Simulation summary

Formula	System	Functional	Remark	Single-point removal energy of neutral F with no geometry optimization [eV]
hydroxylated monoclinic HfO2(001), with 7.6 bridging OH per nm², then modified (added HF: 0.9 per nm²)	recoil ejection of F from the surface, PKA: F with 1 F–Hf bond to the surface, depth from topmost atom: 0.08 Å, direction: outward normal, cell: 1.06 nm², temperature: 0 K	RPBE on r2SCAN geometries	not checked against measurements	6.78